Computed values

A neutral vacant As site (Va_{As}) (site 1 of 3) in In3Ga4As7 (R3, rhombohedral) (28-atom cell, from the pure elements) was studied in SG4 (remark: doubtful: it includes the strain energy of another functional's geometry), where its energy of formation equals 2.59 eV.
Within r2SCAN+D3(BJ)-ATM+SOC, Sb at the Pd position (Sb_{Pd}) in Pd3In7 (Im-3m, cubic) (1 in 12) is found to have an electronic DOS in a window of about ±0.4 eV centered on the Fermi energy of 0.277 states/eV per atom.
Within PBEsol, Y3Ag2Al7 (R-3m, rhombohedral) is found to have a formation enthalpy of -0.49 eV/atom.
Ti2Co2Cu (100) (P4/mbm, tetragonal) (10.0 Å film) was studied in PBEsol, where its calculated Eg equals 0.00 eV.
V9Mo2 (110) (C2/m, monoclinic) (11.9 Å film) was studied in rev-vdW-DF2 (remark: doubtful: it includes the strain energy of another functional's geometry), where its surface formation energy equals 3.07 J m-2.
The (110) surface of Co2Ni2GeSi3 (Fmm2) (4.4 Å film) was studied in LDA, where its work function Φ equals 5.03 eV.
Pb at the Al position (Pb_{Al}) (site 2 of 3) in CoAl5 (P-3m1, trigonal) (1 in 20) was studied in PBEsol+DMFT, where its highest long-lived on-site d-electron moment in the paramagnetic (PM) phase equals 0.333 μB and its largest equal-time local magnetic moment of any d shell equals 1.364 μB.
Within r2SCAN+SOC, As at the Se position (As_{Se}) (next to 1 Bi and 3 In) in In2BiSe4 (Imma, orthorhombic) (1 in 16) is found to have an electronic DOS in a window of about ±0.4 eV centered on the Fermi energy of 0.255 states/eV per atom.